DFT results

compound	theory	remark	result
Mn–Co–B–P glass (35 at.% Mn, 31 at.% Co, 20 at.% B and 14 at.% P)	DFT-r2SCAN	a learned potential made the glass	vibrational specific heat (harmonic, T = 100 K) 0.237 J g⁻¹ K⁻¹; vibrational specific heat (harmonic, T = 150 K) 0.343 J g⁻¹ K⁻¹; vibrational specific heat (harmonic, T = 200 K) 0.410 J g⁻¹ K⁻¹; vibrational specific heat (harmonic, T = 250 K) 0.452 J g⁻¹ K⁻¹; vibrational specific heat (harmonic, T = 300 K) 0.480 J g⁻¹ K⁻¹; vibrational specific heat (harmonic, T = 400 K) 0.514 J g⁻¹ K⁻¹
amorphous Hf0.31Nb0.25W0.23Zr0.21Ox	r2SCAN+rVV10	a learned potential made the glass; the cells have voids	average Born effective charge of Hf 5.27 e; average Born effective charge of Nb 5.64 e; average Born effective charge of O -2.34 e; average Born effective charge of W 5.69 e; average Born effective charge of Zr 5.32 e
amorphous Si0.51B0.27Na0.22Ox	r2SCAN+rVV10	a learned potential made the glass	vibrational specific heat (harmonic, T = 100 K) 0.332 J g⁻¹ K⁻¹; vibrational specific heat (harmonic, T = 150 K) 0.487 J g⁻¹ K⁻¹; vibrational specific heat (harmonic, T = 200 K) 0.616 J g⁻¹ K⁻¹; vibrational specific heat (harmonic, T = 250 K) 0.723 J g⁻¹ K⁻¹; vibrational specific heat (harmonic, T = 300 K) 0.814 J g⁻¹ K⁻¹; vibrational specific heat (harmonic, T = 400 K) 0.955 J g⁻¹ K⁻¹
amorphous Si-Ta-O-N (cation ratio Si:Ta = 72:28, N/(N+O) = 0.08)	a learned potential	-	density 3.639 g/cc; atom density 64.748 atoms/nm³; cation coordination number (average) 4.294